At the r²SCAN+rVV10 level, P6/mmm YSi2(11-20) on F-43m AlAs(110) (remark: this method failed a lab check: work of separation) shows a W_sep of 0.66 J/m2.
At the DFT-HSE06 level, F-43m CdS(110) on P-4m2 InGaAs2(112) [zincblende (110)], fit 2 (remark: not checked against measurements) shows a valence band offset Ev(CdS) − Ev(InGaAs2) of -1.44 eV and a conduction band offset Ec(CdS) − Ec(InGaAs2) of 0.08 eV.
At the r²SCAN+rVV10 level, P63/mcm Ti5Si3(10-10) on Cmc21 Si2N2O(110) (remark: this method failed a lab check: work of separation) shows a W_sep of 2.89 J/m2.
According to DFT-r2SCAN, a PdSi/GaP (110) Schottky contact has an energy per unit interface area of 0.87 J/m2.
At the r²SCAN+rVV10 level, a Hf3Si2 (110) (P4/mbm)/AlAs (110) (F-43m) junction shows a shortest film–substrate distance of 2.57 Å and a dipole potential step across the interface of -0.31 eV.
According to r²SCAN+rVV10, bilayer NaInI4O12 has a work of separation W_sep of 0.847 J/m2, a shear stiffness Ks of 64.3 GPa/nm and a vdW gap between facing atomic planes of 0.580 Å.
At the HSE06 + SOC level, the junction between Ga0.5625Al0.4375P and Ga0.25Al0.75P grown on GaP(110) shows a conduction band offset Ec(Al0.75Ga0.25P) − Ec(Al0.4375Ga0.5625P) of -0.184 eV, a valence band offset Ev(Al0.4375Ga0.5625P) − Ev(Al0.75Ga0.25P) of 0.177 eV, a computed energy gap of Ga0.5625Al0.4375P of 2.202 eV and a computed energy gap of Ga0.25Al0.75P of 2.196 eV.
According to HSE06 + SOC, Si0.0625Ge0.9375/Si0.875Sn0.125 on Si0.0625Ge0.9375(001) has a conduction band offset Ec(Si0.875Sn0.125) − Ec(Si0.0625Ge0.9375) of -0.481 eV, a valence band offset Ev(Si0.0625Ge0.9375) − Ev(Si0.875Sn0.125) of 0.366 eV, a computed energy gap of Si0.0625Ge0.9375 of 0.783 eV and a computed energy gap of Si0.875Sn0.125 of 0.667 eV.